Computed values

GeSeO in P3₁ by r2SCAN => lattice constant a 5.838 angstrom, lattice parameter c 6.432 angstrom, ρ 4.398 g/cm3, mean NN distance 1.963 angstrom
Al₂TaC₂ in Immm, 1.5 GPa by r2SCAN => lattice constant a 3.085 angstrom, lattice constant b 4.010 angstrom, lattice parameter c 9.507 angstrom, ρ 7.311 g/cm3, mean NN distance 2.052 angstrom, smallest first-neighbour distance of tantalum 2.179 angstrom
Xe in Im-3m by HSE06+D3 => lattice constant a 5.266 angstrom, ρ 2.985 g/cm3, mean NN distance 4.561 angstrom, smallest first-neighbour distance of xenon 4.561 angstrom, distance from Xe to its farthest first-shell neighbor 4.561 angstrom [expt.: Xe (fcc, Fm-3m): density 3.78 g/cm³]
Zn₂WO₄ in C2/c by HSE06 => lattice constant a 7.995 angstrom, lattice constant b 10.99 angstrom, lattice parameter c 4.805 angstrom, ρ 6.573 g/cm3, mean NN distance 1.878 angstrom, conventional unit cell angle β 115.1 °
Na₆CdSn₂ in C2/m, 4 GPa by r2SCAN => lattice constant a 9.698 angstrom, lattice constant b 5.250 angstrom, lattice parameter c 8.677 angstrom, ρ 3.676 g/cm3, mean NN distance 2.933 angstrom, smallest first-neighbour distance of sodium 3.021 angstrom
FeNbF6 in Fm-3m, at 3 GPa by r2SCAN => lattice constant a 7.917 angstrom, ρ 3.516 g/cm3, mean NN distance 1.977 angstrom, smallest first-neighbour distance of iron 1.982 angstrom, distance from Fe to its farthest first-shell neighbor 1.982 angstrom, volume change -2.852 %
Zr₄C₂NO in Cmmm by r2SCAN => lattice constant a 6.593 angstrom, lattice constant b 9.282 angstrom, lattice parameter c 3.284 angstrom, ρ 6.922 g/cm3, mean NN distance 2.297 angstrom
Ba₄SbBr₅ in C2/m by HSE06 => lattice constant a 19.89 angstrom, lattice constant b 4.994 angstrom, lattice parameter c 8.551 angstrom, ρ 4.329 g/cm3, mean NN distance 3.279 angstrom, conventional unit cell angle β 104.8 °